Computed values

r2SCAN+rVV10 run on H-terminated Si(110) (one H per top-layer Si atom), reaction Si-H* + MoO2Cl2 → Si-Cl* + MoHO2Cl, 1.25 nm² surface unit cell finished: Si–Cl separation at the saddle point for the bond that forms = 2.51 angstrom, Mo–H separation at the saddle point for the bond that forms = 1.85 angstrom, Si–H separation at the saddle point for the bond that breaks = 1.81 angstrom, lower bound on the imaginary frequency along the reaction coordinate at the transition state = 122 cm-1